Crystal, Case, Method, Remark, Result
a-SiO2 (4.1 OH/nm²), "reaction [C11H19O2]* + HfCl4 → Cl* + [C11H19O2]HfCl3 at a full inhibitor layer of 2,2,6,6-tetramethyl-3,5-heptanedione (enol) (bound by Hthd + OH* → C11H19O2* + H2O; 1.4 per nm²), 1.45 nm² cell, gas at 10 Pa", transition-state theory on ωB97M-V//r2SCAN+rVV10, not checked against measurements; an unconfirmed saddle; one patch of a glass that a learned potential made; the reference layer relaxed to a lower form; the slab has a lower form; with estimated vibrations, log10 of the rate constant of the reaction from the adsorbed state in s⁻¹ (250 °C) -9.2
a-Si3N4 with 4.3 F/nm² and 4.3 NH/nm², "reaction F* + aniline → NHPh* + HF, 1.16 nm² cell, gas at 10 Pa", transition-state theory on ωB97M-V//r2SCAN+rVV10, r2SCAN+rVV10 missed its lab check on sticking probabilities; its edge-sharing tetrahedra may be unusually reactive; one patch of a glass that a learned potential made; the slab has a lower form; with estimated vibrations, log10 of the rate constant of the reaction from the adsorbed state in s⁻¹ (250 °C) -1.9
bare W(110) surface, "reaction Hf(NMe2)4 → Hf(NMe2)3* + NMe2* (Hf(NMe2)4 = tetrakis(dimethylamido)hafnium) at a full inhibitor layer of methoxytrimethylsilane (bound by SiMe3(OMe) → SiC4H11O* + ½ H2; 2.7 per nm²), 1.48 nm² cell, gas at 10 Pa", transition-state theory on optB88-vdW//r2SCAN+rVV10, "not checked against measurements; the inhibitors move aside, over an unknown barrier; with estimated vibrations", log10 of the rate constant of the reaction from the adsorbed state in s⁻¹ (250 °C) -13.7
bare Ru(0001) surface, "reaction HfCl4 → HfCl4* (between the inhibitors) at a full inhibitor layer of pivalic acid (bound by tBuCOOH → C5H9O2* + ½ H2; 3.8 per nm²), less one molecule per cell,, 1.57 nm² cell, gas at 10 Pa", transition-state theory on rev-vdW-DF2//r2SCAN+rVV10, "not checked against measurements; from a constrained structure, not a true saddle; the inhibitors move aside, over an unknown barrier; the top may be a constrained point on the way into the layer; with estimated vibrations", log10 of the rate constant of the reaction from the adsorbed state in s⁻¹ (250 °C) 5.6
a-Al2O3 (7.2 OH/nm²), "reaction C3H9Si* + H2O → C3H10OSi + H* at a full inhibitor layer of (dimethylamino)trimethylsilane (bound by SiMe3(NMe2) + H* → SiC3H9* + C2H7N; 2.7 per nm²), 1.11 nm² cell, gas at 10 Pa", transition-state theory on HSE06-D3(BJ)//r2SCAN+rVV10, r2SCAN+rVV10 missed its lab check on layers' densities and losses; a higher saddle may lie on the way; a lower path may exist; one patch of a glass that a learned potential made; the slab has a lower form; with estimated vibrations, log10 of the rate constant of the reaction from the adsorbed state in s⁻¹ (250 °C) -4.1
a-HfO2 (6.7 OH/nm²), "reaction [C6H6N]* + HfCl4 → Cl* + [C6H6N]HfCl3 at a full inhibitor layer of aniline (bound by aniline + OH* → C6H6N* + H2O; 4.2 per nm²), less one molecule per cell,, 1.19 nm² cell, gas at 10 Pa", transition-state theory on HSE06-D3(BJ)//r2SCAN+rVV10, "not checked against measurements; from a constrained structure, not a true saddle; one patch of a glass that a learned potential made; the products lie above the transition state; with estimated vibrations", log10 of the rate constant of the reaction from the adsorbed state in s⁻¹ (250 °C) 5.6
bare Mo(110), "reaction [C4H9S]* + MoOCl4 → Cl* + [C4H9S]MoOCl3* at a full inhibitor layer of butanethiol (bound by BuSH → C4H9S* + ½ H2; 5.9 per nm²), 1.54 nm² cell, gas at 10 Pa", transition-state theory on rev-vdW-DF2//r2SCAN+rVV10, "not checked against measurements; each molecule is taken to wait as the bound ion; from a constrained structure, not a true saddle; the adsorbed precursor is ionized, so this holds only at about one per cell; the top may be a constrained point on the way into the layer; with estimated vibrations", log10 of the rate constant of the reaction from the adsorbed state in s⁻¹ (400 °C) -4.6
bare Cu(111) surface, "reaction [I]* + Hf(NMe2)4 → NMe2* + [I]Hf(NMe2)3 (Hf(NMe2)4 = tetrakis(dimethylamido)hafnium) at a full inhibitor layer of iodoethane (bound by EtI → C2H5* + I*; 2.7 per nm²), less one molecule per cell,, 1.48 nm² cell, gas at 10 Pa", transition-state theory on rev-vdW-DF2//r2SCAN+rVV10, not checked against measurements; with estimated vibrations, log10 of the rate constant of the reaction from the adsorbed state in s⁻¹ (250 °C) -2.5
"TiN (100), bare", "reaction [C6H6N]* + Ru(PhEt)(Et-chd) → [C6H6N]Ru(PhEt)* + Et-chd (Ru(PhEt)(Et-chd) = (1-ethyl-1,4-cyclohexadiene)(ethylbenzene)ruthenium) at a full inhibitor layer of aniline (bound by aniline → C6H6N* + ½ H2; 4.5 per nm²), 1.78 nm² cell, gas at 10 Pa", transition-state theory on rev-vdW-DF2//r2SCAN+rVV10, "not checked against measurements; from a constrained structure, not a true saddle; its electronic state is in doubt; with estimated vibrations", log10 of the rate constant of the reaction from the adsorbed state in s⁻¹ (250 °C) -48.5